Simulation summary

- ordered PbSnTe0.5SSe0.5 [Cm]: LDA (remark: doubtful: it includes the strain energy of another functional's geometry) energy of mixing ΔE_mix (reference states: Pb2Sn2S3Se and Pb2Sn2Te3Se, both in space group Cm) 12.90 meV atom⁻¹
- ordered PbSnTeS0.5Se0.5 [Cm]: r²SCANh (remark: doubtful: it includes the strain energy of another functional's geometry) energy of mixing ΔE_mix (reference states: Pb2Sn2S3Se and Pb2Sn2Te3Se, both in space group Cm) 11.79 meV atom⁻¹